Calculated properties

compound & space group & case & method & remark & calculated widest gap near the Fermi level [eV] & calculated gap between filled and empty levels [eV] \\
\hline
Mg2HfSnO6 & R3 & - & r2SCAN & - & 4.670 & 4.670 \\
CuHgF5 & C2/m & Cd on the Cu site, 1 of 4 replaced & r2SCAN & doubtful: the moment doesn't fit the electron count, so bands are partly filled on this k-mesh & 1.290 & 0.000 \\